DFT results

- Fe4 Mn1 Pt3 [Pm, no. 6], (001) in-plane biaxial strain of -2%: hybrid DFT (HSE06) D(E) averaged from about 0.4 eV below to about 0.4 eV above EF 0.318 states/eV per atom, maximum site-projected spin moment 3.868 μ_B